## isolated system of one neutral magnesium atom and one neutral calcium atom, lowest electronic state found, spin-unrestricted
scalar-relativistic r²SCAN results
spin-squared expectation value ⟨S²⟩ at 0.4 Å: 0.00
spin-squared expectation value ⟨S²⟩ at 0.45 Å: 2.00
spin-squared expectation value ⟨S²⟩ at 0.5 Å: 2.00
spin-squared expectation value ⟨S²⟩ at 0.6 Å: 2.01
spin-squared expectation value ⟨S²⟩ at 0.7 Å: 2.02
spin-squared expectation value ⟨S²⟩ at 0.8 Å: 1.00

## isolated system of one neutral boron atom and one neutral lead atom, lowest electronic state found, spin-unrestricted
scalar-relativistic r²SCAN results
spin-squared expectation value ⟨S²⟩ at 1.8 Å: 3.75
spin-squared expectation value ⟨S²⟩ at 2 Å: 3.75

## isolated system of one neutral nickel atom and one neutral ruthenium atom, lowest electronic state found, spin-unrestricted
scalar-relativistic r²SCAN results
spin-squared expectation value ⟨S²⟩ at 0.7 Å: 2.03
spin-squared expectation value ⟨S²⟩ at 0.8 Å: 2.07
spin-squared expectation value ⟨S²⟩ at 0.9 Å: 2.16
spin-squared expectation value ⟨S²⟩ at 1 Å: 2.24
spin-squared expectation value ⟨S²⟩ at 1.1 Å: 2.26
spin-squared expectation value ⟨S²⟩ at 1.2 Å: 2.20

## isolated system of one neutral gallium atom and one neutral yttrium atom, lowest electronic state found, spin-unrestricted
scalar-relativistic r²SCAN results
spin-squared expectation value ⟨S²⟩ at 0.3 Å: 2.00
spin-squared expectation value ⟨S²⟩ at 0.35 Å: 2.00
spin-squared expectation value ⟨S²⟩ at 0.4 Å: 2.01
spin-squared expectation value ⟨S²⟩ at 0.45 Å: 2.01
spin-squared expectation value ⟨S²⟩ at 0.5 Å: 2.01
spin-squared expectation value ⟨S²⟩ at 0.6 Å: 6.02

## isolated system of one neutral barium atom and one neutral lutetium atom, lowest electronic state found, spin-unrestricted
scalar-relativistic r²SCAN results
spin-squared expectation value ⟨S²⟩ at 0.9 Å: 0.76
spin-squared expectation value ⟨S²⟩ at 1 Å: 0.76
spin-squared expectation value ⟨S²⟩ at 1.1 Å: 0.76
spin-squared expectation value ⟨S²⟩ at 1.2 Å: 0.75
spin-squared expectation value ⟨S²⟩ at 1.3 Å: 8.77
spin-squared expectation value ⟨S²⟩ at 1.4 Å: 8.76

## isolated system of one neutral zirconium atom and one neutral lanthanum atom, lowest electronic state found, spin-unrestricted
scalar-relativistic r²SCAN results
spin-squared expectation value ⟨S²⟩ at 0.35 Å: 0.75
spin-squared expectation value ⟨S²⟩ at 0.4 Å: 0.75
spin-squared expectation value ⟨S²⟩ at 0.45 Å: 3.76
spin-squared expectation value ⟨S²⟩ at 0.5 Å: 3.76
spin-squared expectation value ⟨S²⟩ at 0.6 Å: 0.75
spin-squared expectation value ⟨S²⟩ at 0.7 Å: 3.77

## an isolated pair of neutral Ni and Xe atoms, lowest electronic state found, spin-unrestricted
scalar-relativistic r²SCAN results
spin-squared expectation value ⟨S²⟩ at 2.2 Å: 2.01
spin-squared expectation value ⟨S²⟩ at 2.4 Å: 2.01
spin-squared expectation value ⟨S²⟩ at 2.6 Å: 2.01
spin-squared expectation value ⟨S²⟩ at 2.8 Å: 2.01

## isolated system of one neutral rhodium atom and one neutral lanthanum atom, lowest electronic state found, spin-unrestricted
scalar-relativistic r²SCAN results
spin-squared expectation value ⟨S²⟩ at 0.8 Å: 2.06
spin-squared expectation value ⟨S²⟩ at 0.9 Å: 0.00
spin-squared expectation value ⟨S²⟩ at 1 Å: 0.00
spin-squared expectation value ⟨S²⟩ at 1.1 Å: 0.00
spin-squared expectation value ⟨S²⟩ at 1.2 Å: 0.00
spin-squared expectation value ⟨S²⟩ at 1.3 Å: 0.00

## isolated system of one neutral silicon atom and one neutral iodine atom, lowest electronic state found, spin-unrestricted
scalar-relativistic r²SCAN results
spin-squared expectation value ⟨S²⟩ at 0.6 Å: 0.75
spin-squared expectation value ⟨S²⟩ at 0.7 Å: 0.77
spin-squared expectation value ⟨S²⟩ at 0.8 Å: 0.79
spin-squared expectation value ⟨S²⟩ at 0.9 Å: 0.80
spin-squared expectation value ⟨S²⟩ at 1 Å: 0.78
spin-squared expectation value ⟨S²⟩ at 1.1 Å: 0.77

## an isolated pair of neutral Br and Pb atoms, lowest electronic state found, spin-unrestricted
scalar-relativistic r²SCAN results
spin-squared expectation value ⟨S²⟩ at 2.4 Å: 0.75

## isolated system of one neutral platinum atom and one neutral lead atom, lowest electronic state found, spin-unrestricted
scalar-relativistic r²SCAN results
spin-squared expectation value ⟨S²⟩ at 1.6 Å: 0.00
spin-squared expectation value ⟨S²⟩ at 1.8 Å: 0.00
spin-squared expectation value ⟨S²⟩ at 2 Å: 0.00
spin-squared expectation value ⟨S²⟩ at 2.2 Å: 0.00

## isolated system of one neutral gallium atom and one neutral tellurium atom, lowest electronic state found, spin-unrestricted
scalar-relativistic r²SCAN results
spin-squared expectation value ⟨S²⟩ at 0.3 Å: 0.75
spin-squared expectation value ⟨S²⟩ at 0.35 Å: 0.75
spin-squared expectation value ⟨S²⟩ at 0.45 Å: 3.76
spin-squared expectation value ⟨S²⟩ at 0.5 Å: 3.75
spin-squared expectation value ⟨S²⟩ at 0.6 Å: 0.84
spin-squared expectation value ⟨S²⟩ at 0.7 Å: 0.76

## isolated system of one neutral phosphorus atom and one neutral platinum atom, lowest electronic state found, spin-unrestricted
scalar-relativistic r²SCAN results
spin-squared expectation value ⟨S²⟩ at 1.2 Å: 0.76
spin-squared expectation value ⟨S²⟩ at 1.3 Å: 0.76
spin-squared expectation value ⟨S²⟩ at 1.4 Å: 0.76
spin-squared expectation value ⟨S²⟩ at 1.5 Å: 0.76
spin-squared expectation value ⟨S²⟩ at 1.6 Å: 0.76
spin-squared expectation value ⟨S²⟩ at 1.8 Å: 0.76

## an isolated pair of neutral Cl and Br atoms, lowest electronic state found, spin-unrestricted
scalar-relativistic r²SCAN results
spin-squared expectation value ⟨S²⟩ at 1.8 Å: 0.00
spin-squared expectation value ⟨S²⟩ at 2 Å: 0.00

## isolated system of one neutral boron atom and one neutral carbon atom, lowest electronic state found, spin-unrestricted
scalar-relativistic r²SCAN results
spin-squared expectation value ⟨S²⟩ at 0.25 Å: 0.75
spin-squared expectation value ⟨S²⟩ at 0.3 Å: 0.75
spin-squared expectation value ⟨S²⟩ at 0.35 Å: 0.75
spin-squared expectation value ⟨S²⟩ at 0.4 Å: 0.75
spin-squared expectation value ⟨S²⟩ at 0.45 Å: 0.75
spin-squared expectation value ⟨S²⟩ at 0.5 Å: 0.76

## isolated system of one neutral lithium atom and one neutral argon atom, lowest electronic state found, spin-unrestricted
scalar-relativistic r²SCAN results
spin-squared expectation value ⟨S²⟩ at 1.2 Å: 0.75
spin-squared expectation value ⟨S²⟩ at 1.3 Å: 0.75
spin-squared expectation value ⟨S²⟩ at 1.4 Å: 0.75
spin-squared expectation value ⟨S²⟩ at 1.5 Å: 0.75
spin-squared expectation value ⟨S²⟩ at 1.6 Å: 0.75
spin-squared expectation value ⟨S²⟩ at 1.8 Å: 0.75

## an isolated pair of neutral Sb and Xe atoms, lowest electronic state found, spin-unrestricted
scalar-relativistic r²SCAN results
spin-squared expectation value ⟨S²⟩ at 0.35 Å: 3.75
spin-squared expectation value ⟨S²⟩ at 0.4 Å: 3.76
spin-squared expectation value ⟨S²⟩ at 0.45 Å: 0.75
spin-squared expectation value ⟨S²⟩ at 0.5 Å: 0.75
spin-squared expectation value ⟨S²⟩ at 0.6 Å: 3.76
spin-squared expectation value ⟨S²⟩ at 0.7 Å: 0.76

## isolated system of one neutral silver atom and one neutral lutetium atom, lowest electronic state found, spin-unrestricted
scalar-relativistic r²SCAN results
spin-squared expectation value ⟨S²⟩ at 0.9 Å: 2.02
spin-squared expectation value ⟨S²⟩ at 1 Å: 2.02
spin-squared expectation value ⟨S²⟩ at 1.1 Å: 2.01
spin-squared expectation value ⟨S²⟩ at 1.2 Å: 2.03
spin-squared expectation value ⟨S²⟩ at 1.3 Å: 2.07
spin-squared expectation value ⟨S²⟩ at 1.4 Å: 2.01

## isolated system of one neutral boron atom and one neutral oxygen atom, lowest electronic state found, spin-unrestricted
scalar-relativistic r²SCAN results
spin-squared expectation value ⟨S²⟩ at 0.05 Å: 0.77
spin-squared expectation value ⟨S²⟩ at 0.07 Å: 0.77
spin-squared expectation value ⟨S²⟩ at 0.1 Å: 0.75
spin-squared expectation value ⟨S²⟩ at 0.125 Å: 0.75
spin-squared expectation value ⟨S²⟩ at 0.15 Å: 0.75
spin-squared expectation value ⟨S²⟩ at 0.2 Å: 0.75

## isolated system of one neutral zinc atom and one neutral niobium atom, lowest electronic state found, spin-unrestricted
scalar-relativistic r²SCAN results
spin-squared expectation value ⟨S²⟩ at 0.7 Å: 3.77
spin-squared expectation value ⟨S²⟩ at 0.8 Å: 3.77
spin-squared expectation value ⟨S²⟩ at 0.9 Å: 3.77
spin-squared expectation value ⟨S²⟩ at 1 Å: 3.78
spin-squared expectation value ⟨S²⟩ at 1.1 Å: 3.78
spin-squared expectation value ⟨S²⟩ at 1.2 Å: 3.79

## an isolated pair of neutral Li and Lu atoms, lowest electronic state found, spin-unrestricted
scalar-relativistic r²SCAN results
spin-squared expectation value ⟨S²⟩ at 0.9 Å: 2.02
spin-squared expectation value ⟨S²⟩ at 1 Å: 2.02
spin-squared expectation value ⟨S²⟩ at 1.1 Å: 2.04
spin-squared expectation value ⟨S²⟩ at 1.2 Å: 2.05
spin-squared expectation value ⟨S²⟩ at 1.3 Å: 2.06
spin-squared expectation value ⟨S²⟩ at 1.4 Å: 2.08

## an isolated pair of neutral He and Ba atoms, lowest electronic state found, spin-unrestricted
scalar-relativistic r²SCAN results
spin-squared expectation value ⟨S²⟩ at 0.35 Å: 0.00
spin-squared expectation value ⟨S²⟩ at 0.4 Å: 0.00
spin-squared expectation value ⟨S²⟩ at 0.45 Å: 0.00
spin-squared expectation value ⟨S²⟩ at 0.5 Å: 0.59
spin-squared expectation value ⟨S²⟩ at 0.6 Å: 0.67
spin-squared expectation value ⟨S²⟩ at 0.7 Å: 2.01

## an isolated pair of neutral He and Hf atoms, lowest electronic state found, spin-unrestricted
scalar-relativistic r²SCAN results
spin-squared expectation value ⟨S²⟩ at 0.35 Å: 6.01
spin-squared expectation value ⟨S²⟩ at 0.4 Å: 6.01
spin-squared expectation value ⟨S²⟩ at 0.45 Å: 2.02
spin-squared expectation value ⟨S²⟩ at 0.5 Å: 2.01
spin-squared expectation value ⟨S²⟩ at 0.6 Å: 2.01
spin-squared expectation value ⟨S²⟩ at 0.7 Å: 2.01

## an isolated pair of neutral Na and Ni atoms, lowest electronic state found, spin-unrestricted
scalar-relativistic r²SCAN results
spin-squared expectation value ⟨S²⟩ at 0.45 Å: 0.76
spin-squared expectation value ⟨S²⟩ at 0.5 Å: 0.76
spin-squared expectation value ⟨S²⟩ at 0.6 Å: 0.76
spin-squared expectation value ⟨S²⟩ at 0.7 Å: 0.76
spin-squared expectation value ⟨S²⟩ at 0.8 Å: 0.75
spin-squared expectation value ⟨S²⟩ at 0.9 Å: 0.75

## isolated system of one neutral vanadium atom and one neutral selenium atom, lowest electronic state found, spin-unrestricted
scalar-relativistic r²SCAN results
spin-squared expectation value ⟨S²⟩ at 0.25 Å: 0.75
spin-squared expectation value ⟨S²⟩ at 0.3 Å: 0.76
spin-squared expectation value ⟨S²⟩ at 0.35 Å: 0.76
spin-squared expectation value ⟨S²⟩ at 0.4 Å: 0.76
spin-squared expectation value ⟨S²⟩ at 0.45 Å: 0.75
spin-squared expectation value ⟨S²⟩ at 0.5 Å: 0.75

## isolated system of one neutral neon atom and one neutral selenium atom, lowest electronic state found, spin-unrestricted
scalar-relativistic r²SCAN results
spin-squared expectation value ⟨S²⟩ at 2.8 Å: 2.01
spin-squared expectation value ⟨S²⟩ at 3 Å: 2.01

## isolated system of one neutral indium atom and one neutral barium atom, lowest electronic state found, spin-unrestricted
scalar-relativistic r²SCAN results
spin-squared expectation value ⟨S²⟩ at 0.8 Å: 3.76
spin-squared expectation value ⟨S²⟩ at 0.9 Å: 1.76
spin-squared expectation value ⟨S²⟩ at 1 Å: 0.76
spin-squared expectation value ⟨S²⟩ at 1.1 Å: 0.76
spin-squared expectation value ⟨S²⟩ at 1.2 Å: 0.76
spin-squared expectation value ⟨S²⟩ at 1.3 Å: 0.76

## isolated system of one neutral argon atom and one neutral chromium atom, lowest electronic state found, spin-unrestricted
scalar-relativistic r²SCAN results
spin-squared expectation value ⟨S²⟩ at 0.2 Å: 0.00
spin-squared expectation value ⟨S²⟩ at 0.25 Å: 2.02
spin-squared expectation value ⟨S²⟩ at 0.3 Å: 2.01
spin-squared expectation value ⟨S²⟩ at 0.35 Å: 2.02
spin-squared expectation value ⟨S²⟩ at 0.4 Å: 0.00
spin-squared expectation value ⟨S²⟩ at 0.45 Å: 0.00

## an isolated pair of neutral Sc and Pb atoms, lowest electronic state found, spin-unrestricted
scalar-relativistic r²SCAN results
spin-squared expectation value ⟨S²⟩ at 2.2 Å: 0.88
spin-squared expectation value ⟨S²⟩ at 2.4 Å: 1.16
spin-squared expectation value ⟨S²⟩ at 2.6 Å: 1.91

## an isolated pair of neutral Rb and Nb atoms, lowest electronic state found, spin-unrestricted
scalar-relativistic r²SCAN results
spin-squared expectation value ⟨S²⟩ at 0.7 Å: 2.01
spin-squared expectation value ⟨S²⟩ at 0.8 Å: 2.01
spin-squared expectation value ⟨S²⟩ at 0.9 Å: 2.01
spin-squared expectation value ⟨S²⟩ at 1 Å: 2.03
spin-squared expectation value ⟨S²⟩ at 1.1 Å: 0.00
spin-squared expectation value ⟨S²⟩ at 1.2 Å: 0.00

## isolated system of one neutral zinc atom and one neutral yttrium atom, lowest electronic state found, spin-unrestricted
scalar-relativistic r²SCAN results
spin-squared expectation value ⟨S²⟩ at 2 Å: 3.76
spin-squared expectation value ⟨S²⟩ at 2.2 Å: 3.76
spin-squared expectation value ⟨S²⟩ at 2.4 Å: 3.76
spin-squared expectation value ⟨S²⟩ at 2.6 Å: 3.76
spin-squared expectation value ⟨S²⟩ at 2.8 Å: 1.35

## an isolated pair of neutral F and Lu atoms, lowest electronic state found, spin-unrestricted
scalar-relativistic r²SCAN results
spin-squared expectation value ⟨S²⟩ at 0.5 Å: 1.01
spin-squared expectation value ⟨S²⟩ at 0.6 Å: 1.01
spin-squared expectation value ⟨S²⟩ at 0.7 Å: 1.01
spin-squared expectation value ⟨S²⟩ at 0.8 Å: 2.01
spin-squared expectation value ⟨S²⟩ at 0.9 Å: 2.01
spin-squared expectation value ⟨S²⟩ at 1 Å: 0.00